Calculated properties

When Ge2O6SrV (C2, monoclinic) is calculated with DFT (HSE06), the bandgap of the HSE06 calculation used as input to G0W0 is 2.50 eV.
We ran DFT (HSE06) on CuHgO2 (C2/m, monoclinic) (start: HSE06) and found that its bandgap of the HSE06 calculation used as input to G0W0 is 2.37 eV.
When Ag2CF6MnO2 (P-1, triclinic) (start: HSE06) is calculated with DFT (HSE06), the bandgap of the HSE06 calculation used as input to G0W0 is 3.59 eV.
We ran DFT (HSE06) on NiO4Te (P2_1/c, monoclinic) (start: HSE06) and found that its bandgap of the HSE06 calculation used as input to G0W0 is 2.67 eV.
We ran DFT (HSE06) on MoO6V3 (R3, rhombohedral) and found that its bandgap of the HSE06 calculation used as input to G0W0 is 1.95 eV.